DFT results

| compound | space group | case | functional | remark | isotropic ¹³C hyperfine coupling constant [MHz] | anisotropic ¹³C HFC A_aniso (A∥ = A_iso + 2A_aniso) [MHz] | Voronoi spin population of the atom [electrons] |
|---|---|---|---|---|---|---|---|
| 4H-silicon carbide | No. 186 | N in an interstitial position complexed with substitutional S on the C site, 4H polytype, charge 0, spin 1/2, on the hexagonal site of C, about C1 symmetry, nucleus: C with 4 Si at 1.84 to 1.88 Å, 1.84 Å from the atom with the most spin | DD-PBE0 on HSE06 geometries | this charge is never the stable one | 38.5 | 2.06 | 0.036 |